Calculated properties

Crystal, Case, Functional, Remark, Result
SiCl4(ads) → SiCl3(ads) + Cl(ads) on iPr-amd-precovered (1.3 nm⁻²) Co/Si-terminated CoSi(100), "1.56 nm² cell, iPr-amd: N,N'-diisopropylacetamidinate", RPBE//rev-vdW-DF2, any barrier to entering the layer is left out; DFT didn't follow the whole path, "transition-state level on the energy profile, with the gas-phase reactant as zero 1.99 eV"
AlH(CH3)2* ⟶ AlH(CH3)* + CH3* on Al/Ni-terminated NiAl(110) with a Cp areal density of 3.7 per nm², 1.64 nm² of surface per periodic cell, optB88-vdW//rev-vdW-DF2, "the same calculation in rev-vdW-DF2 missed its lab check on clean surfaces' barriers; the barrier may be far too high, as the path may not begin at the reactant's lowest pose; any barrier to entering the layer is left out", "transition-state level on the energy profile, with the gas-phase reactant as zero -0.65 eV"
elementary step HCOOH* → HCO* + OH* over Ru(0001) in the presence of 2.9 preadsorbed PF3 species per nm², 1.02 nm² of surface per periodic cell, RPBE//rev-vdW-DF2, any barrier to entering the layer is left out, "transition-state level on the energy profile, with the gas-phase reactant as zero 0.59 eV"
dissociation of adsorbed HCHO into adsorbed HCO and H on CH2CHCHCH2-precovered Mo(110) (1.8 CH2CHCHCH2 per nm²), 1.12 nm² of surface per periodic cell, r2SCAN+rVV10//rev-vdW-DF2, the same calculation in rev-vdW-DF2 missed its lab check on clean surfaces' barriers; the layer has a lower arrangement that the search missed; any barrier to entering the layer is left out, "transition-state level on the energy profile, with the gas-phase reactant as zero -2.30 eV"
reaction Cu(dmap)2* → Cu(dmap)* + dmap* on Al/Cu-terminated θ-CuAl2(101), dmap: 1-dimethylamino-2-propoxide, optB88-vdW//rev-vdW-DF2, the same calculation in rev-vdW-DF2 missed its lab check; it probably has a faster way to split, "transition-state level on the energy profile, with the gas-phase reactant as zero -4.15 eV"
HCOOH* → CHOH* + O* on acac-precovered Ir(111) (3.1 acac/nm²), "1.61 nm² cell, acac: acetylacetonate", rev-vdW-DF2, "this method missed its lab check on clean surfaces' barriers; the layer has a lower arrangement that the search missed; counts from the reactant's rearranged layer; the top may be too high, as its layer is in a higher form than the reactant's; the search may have missed a lower arrangement of the layer", "transition-state level on the energy profile, with the gas-phase reactant as zero 1.09 eV"
surface step AlH3(N(CH3)3)* → H* + AlH2(N(CH3)3)* on Cl-precovered Rh(111) (6.0 Cl per nm²), 1.01 nm² of surface per periodic cell, optB88-vdW//rev-vdW-DF2, the same calculation in rev-vdW-DF2 missed its lab check on clean surfaces' barriers; the saddle has no imaginary mode on a rigid slab; the saddle is mainly another motion than the bond's breaking, "transition-state level on the energy profile, with the gas-phase reactant as zero -3.44 eV; transition-state energy relative to that on the clean surface, both referenced to the gas phase 0.34 eV"
elementary step NH3* → NH2* + H* on the Si termination of TaSi2(10-12) at 7.9 nm⁻² N precoverage, 1.53 nm² of surface per periodic cell, RPBE//rev-vdW-DF2, "the barrier may be too high, as the path starts above the reactants' lowest state; the surface itself rearranges; the layer rearranges into a higher form than its reference, and a lower one may exist; the search may have missed a lower arrangement of the layer; may include a further rebuilding of the surface; any barrier to entering the layer is left out", "transition-state level on the energy profile, with the gas-phase reactant as zero 0.35 eV"
the reaction AlH2(Cp)* → AlH2* + (Cp)* on Al/Ru-terminated RuAl(110), -, optB88-vdW//rev-vdW-DF2, "the same calculation in rev-vdW-DF2 missed its lab check; only an estimate, as no saddle converged; further bonds break past the saddle", "transition-state level on the energy profile, with the gas-phase reactant as zero -3.23 eV"
the reaction Si2Cl6* → 2 SiCl3* on Si-terminated IrSi(011) (axes b < a < c) precovered with 5.1 F per nm², 1.57 nm² cell, RPBE//rev-vdW-DF2, "only an estimate, as no saddle converged", "transition-state level on the energy profile, with the gas-phase reactant as zero 3.67 eV"
"surface reaction SiCl3OCH(CH3)2* → CH3CH(CH3)O* + SiCl3* on C54 TiSi2(131) (Si/Ti termination, a < b < c setting)", -, RPBE//rev-vdW-DF2, "the path may rise further; a lower path, on which other bonds change too, may exist; only an estimate, as no saddle converged; further bonds break past the saddle", "transition-state level on the energy profile, with the gas-phase reactant as zero 1.23 eV"